Pb$_{17}$BiTi$_6$O$_{36}$ [Pm] was studied in r2SCAN+rVV10, where its net magnetic moment equals 0.00 μB per atom.